- ordered ZrS0.5SeTe0.5 (P3m1): PBE+D3(BJ) electronic density of states near the Fermi level (within about 0.2 eV) 0.437 states/eV per atom
- LaPrCl6 (P-6), +2.4% biaxial strain in the (0001) plane, other dimensions held: HSE06 largest single-site spin moment (m_max) 1.906 μB